wurtzite ZnO (space group P6_3mc), Na in an interstitial position; DD-RSH-CAM; distance from the Na atom to its nearest neighbour, O (charge +1) 2.13 Å
orthorhombic ZrO2 (space group Pca2_1), Na in an interstitial position; DD-RSH-CAM (remark: this charge state isn't settled); distance from the Na atom to its nearest neighbour, O (charge +1) 2.00 Å; distance from the Na atom to its nearest neighbour, O (charge -1) 2.03 Å
zircon-type HfSiO4, Na in an interstitial position; HSE06; distance from the Na atom to its nearest neighbour, O (charge +1) 2.00 Å
monoclinic HfO2, Na in an interstitial position; DD-RSH-CAM; distance from the Na atom to its nearest neighbour, O (charge +1) 2.02 Å; distance from the Na atom to its nearest neighbour, O (charge 0) 2.03 Å
HfZrO4 (space group P21), Na on Zr's site, an ordered alloy; r2SCAN; distance from the Na atom to its nearest neighbour, O (charge 0) 2.07 Å; displacement of the Na atom from the lattice site (charge 0) 0.28 Å; distance from the Na atom to its nearest neighbour, O (charge -2) 2.18 Å; displacement of the Na atom from the lattice site (charge -2) 0.07 Å
α-quartz SiO2, Na on the Si site; HSE06; distance from the Na atom to its nearest neighbour, O (charge +3) 2.19 Å; displacement of the Na atom from the lattice site (charge +3) 2.37 Å; distance from the Na atom to its nearest neighbour, O (charge +1) 2.34 Å; displacement of the Na atom from the lattice site (charge +1) 2.00 Å; distance from the Na atom to its nearest neighbour, O (charge -1) 2.14 Å; displacement of the Na atom from the lattice site (charge -1) 1.62 Å
hexagonal La2O3, Na on the La site; r2SCAN (remark: this charge state isn't settled); distance from the Na atom to its nearest neighbour, O (charge +1) 2.23 Å; displacement of the Na atom from the lattice site (charge +1) 0.45 Å
cubic SrTiO3, Na on the Ti site; r2SCAN; distance from the Na atom to its nearest neighbour, O (charge -1) 2.04 Å; displacement of the Na atom from the lattice site (charge -1) 0.17 Å; distance from the Na atom to its nearest neighbour, O (charge -2) 2.12 Å; displacement of the Na atom from the lattice site (charge -2) 0.02 Å; distance from the Na atom to its nearest neighbour, O (charge -3) 2.12 Å; displacement of the Na atom from the lattice site (charge -3) 0.00 Å
β-Ga2O3 (space group C2/m), Na in an interstitial position; DD-RSH-CAM; distance from the Na atom to its nearest neighbour, O (charge +1) 1.95 Å
rhombohedral ZnInGaO4 (space group R3m), Na on the Zn site; r2SCAN; distance from the Na atom to its nearest neighbour, O (charge 0) 2.13 Å; displacement of the Na atom from the lattice site (charge 0) 0.05 Å; distance from the Na atom to its nearest neighbour, O (charge -1) 2.14 Å; displacement of the Na atom from the lattice site (charge -1) 0.06 Å
wurtzite BeO (space group P6_3mc), Na in an interstitial position; DD-RSH-CAM; distance from the Na atom to its nearest neighbour, O (charge +1) 1.88 Å
Pb2ZrTiO6 (space group R3m), Na on Pb's site, on the 3a site with 9 O neighbours at a mean 2.77 Å; r2SCAN (remark: this charge state isn't settled); distance from the Na atom to its nearest neighbour, O (charge +3) 2.49 Å; displacement of the Na atom from the lattice site (charge +3) 0.12 Å
cubic Sc2O3 (space group Ia-3), Na in an interstitial position; r2SCAN (remark: this charge state isn't settled); distance from the Na atom to its nearest neighbour, O (charge -1) 2.18 Å
α-TeO2, Na in an interstitial position; HSE06; distance from the Na atom to its nearest neighbour, O (charge +1) 2.13 Å
cubic In2O3, Na on the In site, on the 24d site with 6 O neighbours at a mean 2.19 Å; DD-RSH-CAM (remark: this charge state isn't settled); distance from the Na atom to its nearest neighbour, O (charge +4) 2.10 Å; displacement of the Na atom from the lattice site (charge +4) 0.78 Å; distance from the Na atom to its nearest neighbour, O (charge +2) 2.17 Å; displacement of the Na atom from the lattice site (charge +2) 0.37 Å; distance from the Na atom to its nearest neighbour, O (charge +1) 2.18 Å; displacement of the Na atom from the lattice site (charge +1) 0.36 Å
alpha-Al2O3 (space group R-3c), Na on the Al site; DD-RSH-CAM; distance from the Na atom to its nearest neighbour, O (charge 0) 1.95 Å; displacement of the Na atom from the lattice site (charge 0) 0.30 Å; distance from the Na atom to its nearest neighbour, O (charge -1) 2.03 Å; displacement of the Na atom from the lattice site (charge -1) 0.16 Å; distance from the Na atom to its nearest neighbour, O (charge -2) 2.03 Å; displacement of the Na atom from the lattice site (charge -2) 0.15 Å
ζ-Nb2O5, Na in an interstitial position; DD-RSH-CAM; distance from the Na atom to its nearest neighbour, O (charge +1) 2.07 Å; distance from the Na atom to its nearest neighbour, O (charge 0) 2.07 Å
ferroelectric LiTaO3 (space group R3c), Na on Li's site; r2SCAN (remark: this charge state isn't settled); distance from the Na atom to its nearest neighbour, O (charge +4) 2.14 Å; displacement of the Na atom from the lattice site (charge +4) 1.18 Å; distance from the Na atom to its nearest neighbour, O (charge +3) 2.12 Å; displacement of the Na atom from the lattice site (charge +3) 0.87 Å; distance from the Na atom to its nearest neighbour, O (charge +1) 2.14 Å; displacement of the Na atom from the lattice site (charge +1) 0.17 Å
alpha-quartz GeO2 (space group P3121), Na on Ge's site; r2SCAN (remark: this charge state isn't settled); distance from the Na atom to its nearest neighbour, O (charge -3) 2.30 Å; displacement of the Na atom from the lattice site (charge -3) 0.25 Å
MgAl2O4 spinel (space group Fd-3m), Na on Al's site; DD-RSH-CAM; distance from the Na atom to its nearest neighbour, O (charge +2) 2.09 Å; displacement of the Na atom from the lattice site (charge +2) 0.00 Å; distance from the Na atom to its nearest neighbour, O (charge 0) 2.15 Å; displacement of the Na atom from the lattice site (charge 0) 0.00 Å; distance from the Na atom to its nearest neighbour, O (charge -1) 2.14 Å; displacement of the Na atom from the lattice site (charge -1) 0.06 Å
sinoite (Si2ON2), Na on the Si site; HSE06 (remark: this charge state isn't settled); distance from the Na atom to its nearest neighbour, O (charge +3) 2.18 Å; displacement of the Na atom from the lattice site (charge +3) 2.48 Å; distance from the Na atom to its nearest neighbour, O (charge +1) 2.11 Å; displacement of the Na atom from the lattice site (charge +1) 3.00 Å; distance from the Na atom to its nearest neighbour, O (charge -1) 2.05 Å; displacement of the Na atom from the lattice site (charge -1) 2.02 Å
C-type Dy2O3, Na in an interstitial position; r2SCAN (remark: this charge state isn't settled); distance from the Na atom to its nearest neighbour, O (charge -1) 2.30 Å
YAG (Y3Al5O12) (space group Ia-3d), Na on Al's site, on the 16a site with 6 O neighbours at a mean 1.92 Å; r2SCAN; distance from the Na atom to its nearest neighbour, O (charge 0) 2.08 Å; displacement of the Na atom from the lattice site (charge 0) 0.28 Å; distance from the Na atom to its nearest neighbour, O (charge -1) 2.18 Å; displacement of the Na atom from the lattice site (charge -1) 0.02 Å; distance from the Na atom to its nearest neighbour, O (charge -2) 2.19 Å; displacement of the Na atom from the lattice site (charge -2) 0.00 Å
B-Ta2O5, Na in an interstitial position; r2SCAN; distance from the Na atom to its nearest neighbour, O (charge +1) 2.05 Å; distance from the Na atom to its nearest neighbour, O (charge 0) 2.03 Å